Calculated properties

1,3-dimethylimidazol-2-ylidene adsorbed on TiN(111), with a full layer of O in the places of the next N, coverage 1.08 per nm², intact by vdW-DF2 (remark: an idealized termination; a bond of the surface opens) -> shortest bond from adsorbate C to surface Ti 2.19 Å
Cp adsorbed on Si/Ti-terminated C54-TiSi2(131) (axes a < b < c) by rev-vdW-DF2 -> shortest bond from adsorbate C to surface Ti 2.38 Å, C-C bond length within the adsorbate 1.42 Å